Computed values

Formula, Symmetry, Theory, Remark, Net moment [μB per atom]
Mn2Nd2O7, Cmc2_1, r2SCAN+U, 4f moments left out, 0.00